Computed values

With TASK, we obtain for O interstitial near the amorphous Al2O3/amorphous InGaZn4O7 interface (4.3 Å into the amorphous InGaZn4O7 from interface 1, bonded to 1 Ga + 1 In + 2 Zn at charge 0, bonded to 2 Al + 1 In + 1 Zn at charge -2) (remark: one site in one model; a metastable level in HSE06; the glass itself may hold the carrier; includes a wider rearrangement of the stack; not converged with the cell's size; its depth differs with its charge; the same calculation in HSE06 missed its lab check) a thermodynamic charge-state transition energy (-1/-2) measured from the valence band top of amorphous InGaZn4O7 of 0.08 eV. With TASK, we obtain for an O vacancy with added S near the interface of amorphous HfO2 on amorphous InGaZn4O7 (0.2 Å into the amorphous HfO2 from interface 1) (remark: one site in one model; the passivant doesn't stay bonded at the defect; the defect moves or rebonds away from this site; includes a wider rearrangement of the stack; an unsure charge correction; its depth differs with its charge; the same calculation in HSE06 missed its lab check) a thermodynamic charge-state transition energy (+6/+4) measured from the valence band top of amorphous InGaZn4O7 of 1.57 eV.